First-principles data

1. 3C-SiC [F-43m], B on Si's site next to C on Si's site, 3C polytype, charge 0, spin 1/2, about Cs symmetry, nucleus: Si with 4 C at 1.87 to 1.91 Å, 1.91 Å from the atom with the most spin, mean of 2 alike: DD-PBE0 on HSE06 geometries (remark: the isotropic part lacks core polarization) isotropic hyperfine constant a(²⁹Si) 27.7 MHz, anisotropic part b of the silicon-29 hyperfine interaction (where A∥ = a + 2b) 0.71 MHz